compound & symmetry & theory & result \\
\hline
Ag$_2$CdGeCl$_6$ & R3 & r2SCAN+rVV10 & m$_e$* (DOS) 2.0 m₀; effective conduction band density of states (300 K) 7.1e+19 cm^-3; E$_{CB2}$ − E$_{CB1}$ 1.05 eV; effective mass (holes) 1.9 m₀; valence-band density-of-states effective mass 4.1 m₀; valence-band effective DOS at 300 K 2e+20 cm^-3 \\
YAlH$_6$ & R$\bar{3}$m & r²SCAN & electron occupation of the 4d subshell per yttrium atom 1.9; Y 4d-band center vs. VBM (occupied states) -2.80 eV; electron occupation of the 3p subshell per aluminum atom 1.8; Al 3p-band center vs. VBM (occupied states) -3.56 eV; electron occupation of the 1s subshell per hydrogen atom 1.2; H 1s-band center vs. VBM (occupied states) -2.95 eV \\
V5Ge3 & I4/mcm & r²SCAN & volume scaling exponent of the magnetic moment 6.21; bulk modulus (K) 142 GPa \\
Fe$_3$Ni$_6$Ge & P2$_1$/m & r²SCAN & volume magnetization μ$_{0M}$ 1.25 T; spin polarisation P(E$_F$) -53 % \\
Rb$_2$GdGaSi$_4$O$_{12}$ & C2/c & r²SCAN & gadolinium electric field gradient (V$_{zz}$) 23.2 ×10²¹ V/m²; asymmetry parameter η of the Gd EFG tensor 0.41; magnitude of the Gd quadrupole coupling constant 713 MHz; highest Gd NQR frequency 366 MHz; gallium electric field gradient (V$_{zz}$) 2.77 ×10²¹ V/m²; asymmetry parameter η of the Ga EFG tensor 0.48 \\
K$_3$Mn$_2$S$_4$ & C2/c & r2SCAN+rVV10 & manganese electric field gradient (V$_{zz}$) 3.98 ×10²¹ V/m²; asymmetry parameter η of the Mn EFG tensor 0.34; magnitude of the Mn quadrupole coupling constant 31.7 MHz; highest Mn NQR frequency 9.31 MHz \\
RbCoBr2F & P21/m & r2SCAN+U+rVV10 & VB1–VB2 splitting in the spin channel of the VBM 0.01 eV \\
Sr$_2$Pd$_2$Bi & C2/c & r2SCAN+rVV10 & magnitude of the Pd quadrupole coupling constant 227 MHz; highest Pd NQR frequency 65.8 MHz; bismuth electric field gradient (V$_{zz}$) 30.0 ×10²¹ V/m²; asymmetry parameter η of the Bi EFG tensor 0.32; magnitude of the Bi quadrupole coupling constant 306 MHz; highest Bi NQR frequency 50.6 MHz \\